- Mg$_{3}$Te$_{4}$Zn [P$\bar{4}$3m]: r2SCAN's bands fitted to HSE06's (with spin-orbit coupling) HSE06+SOC band gap of the bands used 2.47 eV
- Al6Ge5 [R-3c], temperature: 300, mass of: Al, mass: 72.6: Boltzmann equation in r2SCAN, with Al's mass set to 72.6 orientation-averaged phonon thermal conductivity at 300 K from the Boltzmann transport equation using r²SCAN and a modified mass for one element 4.21 W m⁻¹ K⁻¹, largest principal value of the r2SCAN BTE lattice thermal conductivity tensor at 300 K with the mass of one element artificially altered 4.51 W m⁻¹ K⁻¹, r2SCAN BTE phonon thermal conductivity κ$_{ph}$ in the direction of poorest heat conduction at 300 K, with one element assigned a different mass 4.06 W m⁻¹ K⁻¹, lattice thermal conductivity anisotropy κ$_{max}$/κ$_{min}$ at 300 K with one element's mass changed (BTE, r2SCAN) 1.11, κ$_{lat}$ (avg., isotopically pure, 300 K, r2SCAN-BTE, mass of one element modified) 4.23 W m⁻¹ K⁻¹, mean phonon Γ/ω at 300 K (r2SCAN BTE, atomic mass of one species altered) 2.80 %
- CsGaSe3 [P21/c]: r2SCAN+rVV10 lattice thermal conductivity κ$_{a}$ at 300 K from r2SCAN BTE calculations 0.33 W m⁻¹ K⁻¹, lattice thermal cond. κ$_{latt}$ ∥ b (T = 300 K, r2SCAN, Boltzmann eq.) 0.35 W m⁻¹ K⁻¹, lattice thermal conductivity along [001] at 300 K obtained by solving the BTE with r2SCAN force constants 0.47 W m⁻¹ K⁻¹, r2SCAN BTE mean free path Λ$_{50}$ at 50% thermal conductivity accumulation at 300 K 6.4 nm, isotopically pure average lattice thermal conductivity at 300 K (r2SCAN, BTE) 0.38 W m⁻¹ K⁻¹, four-phonon contribution to the total scattering rate of heat-carrying phonons at 300 K (BTE, r2SCAN) 18.4 %
- AsGaNi$_{6}$ [Fm$\bar{3}$m]: r2SCAN E$_{f}$ -0.2 eV/atom